Calculated properties

LAK on r2SCAN geometries predicts that an O atom (bonded to 1 In and 2 Ga at 1.81 to 2.07 Å) in amorphous form of InGaZnO4 (defect-free, quenched sample 6) (remark: such values missed their lab check; a learned potential made the glass) has an electric quadrupole coupling constant C_Q of the O-17 nucleus of 5.10 MHz.